Formula & Case & Functional & Remark & Result \\
\hline
bare TiN(100) surface & reaction WCl5 → WCl4* + Cl* at a full inhibitor layer of aniline (bound by aniline → C6H6N* + ½ H2; 4.5 per nm²), 1.78 nm² cell, gas at 10 Pa & transition-state theory on r²SCAN+rVV10 & not checked against measurements; from a constrained structure, not a true saddle; the top may be a constrained point on the way into the layer; with estimated vibrations & log k$_{b}$ (base 10, backward reaction, s⁻¹) at 400 °C 4.2 \\
non-crystalline SiO$_{2}$ with 4.1 surface OH groups per square nanometer & reaction C2F3O2* + H2 → CF3COOH + H* at a full inhibitor layer of CF3COOH (bound by CF3COOH + OH* → C2O2F3* + H2O; 3.4 per nm²), 1.45 nm² cell, gas at 10 Pa & transition-state theory on optB88-vdW//r²SCAN+rVV10 & r2SCAN+rVV10 missed its lab check on layers' densities and losses; one patch of a glass that a learned potential made; the loss may only thin the layer; the slab has a lower form & log₁₀ of the net reaction rate per surface site (s⁻¹) at 150 °C, side reactions ignored -20.4; log₁₀ of the net reaction rate per surface site (s⁻¹) at 250 °C, side reactions ignored -16.1; log₁₀ of the net reaction rate per surface site (s⁻¹) at 350 °C, side reactions ignored -13.3; log₁₀ of the net reaction rate per surface site (s⁻¹) at 450 °C, side reactions ignored -11.2 \\